Computed values

With AMSET without the carriers' screening of phonons (r2SCAN's bands fitted to HSE06's, with spin-orbit coupling), we obtain for scheelite-type RbTcO4 (I41/a) (temperature: 900, bands: hse06, carriers: electrons, doping: 19) an electron mobility at 900 K (AMSET) of 0.0 cm²/(V s), a second-best-axis μ_n at 900 K computed with AMSET of 0.0 cm²/(V s), a POP share of the total electron scattering rate at 900 K (pure crystal) of 99 %, a polar optical phonon scattering rate of electrons in the pure crystal at 900 K of 2276.8 per ps, an AMSET carrier mobility at an n-type doping level of 10¹⁹ cm⁻³ and T = 900 K of 0.0 cm²/(V s) and an electrical conductivity at an electron concentration of 10¹⁹ cm⁻³ and 900 K (AMSET) of 0.00 S/cm. Calculations on KBaBiUO7 (Imma) (temperature: 900, bands: hse06, carriers: electrons, doping: 19) with AMSET without the carriers' screening of phonons (r2SCAN's bands fitted to HSE06's, with spin-orbit coupling) yield an electron mobility at 900 K (AMSET) of 1 cm²/(V s), a second-best-axis μ_n at 900 K computed with AMSET of 0.0 cm²/(V s), a POP share of the total electron scattering rate at 900 K (pure crystal) of 95 %, a polar optical phonon scattering rate of electrons in the pure crystal at 900 K of 1162.9 per ps, an AMSET carrier mobility at an n-type doping level of 10¹⁹ cm⁻³ and T = 900 K of 1 cm²/(V s) and an electrical conductivity at an electron concentration of 10¹⁹ cm⁻³ and 900 K (AMSET) of 1 S/cm. Calculations on Cu3WSbTe3 (R3m) (temperature: 900, bands: hse06, carriers: electrons, doping: 19) with AMSET without the carriers' screening of phonons (r2SCAN's bands fitted to HSE06's, with spin-orbit coupling) yield an electron mobility at 900 K (AMSET) of 13 cm²/(V s), a second-best-axis μ_n at 900 K computed with AMSET of 13 cm²/(V s), a POP share of the total electron scattering rate at 900 K (pure crystal) of 74 %, a polar optical phonon scattering rate of electrons in the pure crystal at 900 K of 54.6 per ps, an AMSET carrier mobility at an n-type doping level of 10¹⁹ cm⁻³ and T = 900 K of 10 cm²/(V s) and an electrical conductivity at an electron concentration of 10¹⁹ cm⁻³ and 900 K (AMSET) of 18 S/cm. With AMSET without the carriers' screening of phonons (r2SCAN's bands fitted to HSE06's, with spin-orbit coupling), we obtain for barium actinium zinc telluride (BaAc2ZnTe5) (I4/mcm) (temperature: 900, bands: hse06, carriers: electrons, doping: 19) an electron mobility at 900 K (AMSET) of 6 cm²/(V s), a second-best-axis μ_n at 900 K computed with AMSET of 9 cm²/(V s), a POP share of the total electron scattering rate at 900 K (pure crystal) of 98 %, a polar optical phonon scattering rate of electrons in the pure crystal at 900 K of 500.5 per ps, an AMSET carrier mobility at an n-type doping level of 10¹⁹ cm⁻³ and T = 900 K of 6 cm²/(V s) and an electrical conductivity at an electron concentration of 10¹⁹ cm⁻³ and 900 K (AMSET) of 10 S/cm. Calculations on lutetium gold oxide (LuAu3O6) (C2/m) (temperature: 900, bands: hse06, carriers: electrons, doping: 19) with AMSET without the carriers' screening of phonons (r2SCAN's bands fitted to HSE06's, with spin-orbit coupling) yield an electron mobility at 900 K (AMSET) of 1 cm²/(V s), a second-best-axis μ_n at 900 K computed with AMSET of 1 cm²/(V s), a POP share of the total electron scattering rate at 900 K (pure crystal) of 92 %, a polar optical phonon scattering rate of electrons in the pure crystal at 900 K of 828.3 per ps, an AMSET carrier mobility at an n-type doping level of 10¹⁹ cm⁻³ and T = 900 K of 1 cm²/(V s) and an electrical conductivity at an electron concentration of 10¹⁹ cm⁻³ and 900 K (AMSET) of 2 S/cm. Calculations on LaMo3O6 (P-1) (temperature: 900, bands: hse06, carriers: electrons, doping: 19) with AMSET without the carriers' screening of phonons (r2SCAN's bands fitted to HSE06's, with spin-orbit coupling) yield an electron mobility at 900 K (AMSET) of 2 cm²/(V s), a second-best-axis μ_n at 900 K computed with AMSET of 1 cm²/(V s), a POP share of the total electron scattering rate at 900 K (pure crystal) of 98 %, a polar optical phonon scattering rate of electrons in the pure crystal at 900 K of 469.9 per ps, an AMSET carrier mobility at an n-type doping level of 10¹⁹ cm⁻³ and T = 900 K of 2 cm²/(V s) and an electrical conductivity at an electron concentration of 10¹⁹ cm⁻³ and 900 K (AMSET) of 3 S/cm. Calculations on intermetallic Zr2Ni2InBi (I-42d) (temperature: 900, bands: hse06, carriers: electrons, doping: 19) with AMSET without the carriers' screening of phonons (r2SCAN's bands fitted to HSE06's, with spin-orbit coupling) yield an electron mobility at 900 K (AMSET) of 82 cm²/(V s), a second-best-axis μ_n at 900 K computed with AMSET of 80 cm²/(V s), a POP share of the total electron scattering rate at 900 K (pure crystal) of 98 %, a polar optical phonon scattering rate of electrons in the pure crystal at 900 K of 39.4 per ps, an AMSET carrier mobility at an n-type doping level of 10¹⁹ cm⁻³ and T = 900 K of 75 cm²/(V s) and an electrical conductivity at an electron concentration of 10¹⁹ cm⁻³ and 900 K (AMSET) of 245 S/cm. Calculations on Cd2AsP (P21/c) (temperature: 900, bands: hse06, carriers: electrons, doping: 19) with AMSET without the carriers' screening of phonons (r2SCAN's bands fitted to HSE06's, with spin-orbit coupling) yield an electron mobility at 900 K (AMSET) of 47 cm²/(V s), a second-best-axis μ_n at 900 K computed with AMSET of 51 cm²/(V s), a POP share of the total electron scattering rate at 900 K (pure crystal) of 93 %, a polar optical phonon scattering rate of electrons in the pure crystal at 900 K of 103.3 per ps, an AMSET carrier mobility at an n-type doping level of 10¹⁹ cm⁻³ and T = 900 K of 44 cm²/(V s) and an electrical conductivity at an electron concentration of 10¹⁹ cm⁻³ and 900 K (AMSET) of 71 S/cm. Calculations on magnesium telluride (P6_3/mmc) (temperature: 900, bands: hse06, carriers: electrons, doping: 19) with AMSET without the carriers' screening of phonons (r2SCAN's bands fitted to HSE06's, with spin-orbit coupling) yield an electron mobility at 900 K (AMSET) of 28 cm²/(V s), a second-best-axis μ_n at 900 K computed with AMSET of 27 cm²/(V s), a POP share of the total electron scattering rate at 900 K (pure crystal) of 99 %, a polar optical phonon scattering rate of electrons in the pure crystal at 900 K of 231.8 per ps, an AMSET carrier mobility at an n-type doping level of 10¹⁹ cm⁻³ and T = 900 K of 27 cm²/(V s) and an electrical conductivity at an electron concentration of 10¹⁹ cm⁻³ and 900 K (AMSET) of 43 S/cm. Calculations on CsBaBiUO7 (Imma) (temperature: 900, bands: hse06, carriers: electrons, doping: 19) with AMSET without the carriers' screening of phonons (r2SCAN's bands fitted to HSE06's, with spin-orbit coupling) yield an electron mobility at 900 K (AMSET) of 1 cm²/(V s), a second-best-axis μ_n at 900 K computed with AMSET of 0.0 cm²/(V s), a POP share of the total electron scattering rate at 900 K (pure crystal) of 95 %, a polar optical phonon scattering rate of electrons in the pure crystal at 900 K of 1261.9 per ps, an AMSET carrier mobility at an n-type doping level of 10¹⁹ cm⁻³ and T = 900 K of 1 cm²/(V s) and an electrical conductivity at an electron concentration of 10¹⁹ cm⁻³ and 900 K (AMSET) of 1 S/cm.